Computed values

clean Ru(0001), pentanenitrile adsorbed, 1.01 nm² of surface per supercell | r²SCAN+rVV10 | d(N_ads–Ru_surf), shortest: 2.03 Å | d(C_ads–Ru_surf), shortest: 2.16 Å | maximum C-N bond elongation upon adsorption: 16 % | net Bader charge of the adsorbed molecule: -0.85 e